r2SCAN+U gives CuYO₃ (Pnma) a computed E_g (direct) of 0.59 eV.

Boltzmann equation in r2SCAN gives UBiBaKO₇ (Imma) (temperature: 300) a direction-averaged lattice contribution to the thermal conductivity at 300 K from Boltzmann transport theory at the r2SCAN level of 1.88 W/m·K, a r2SCAN BTE phonon thermal conductivity κ_ph in the direction of poorest heat conduction at 300 K of 1.62 W/m·K, a max/min LTC anisotropy at 300 K (DFT-r2SCAN + BTE) of 1.30, a mean fractional phonon linewidth at T = 300 K from r²SCAN Boltzmann transport calculations of 4.41 % and a relative coherence contribution to the lattice thermal conductivity at 300 K (BTE, r2SCAN) of 23.58 %.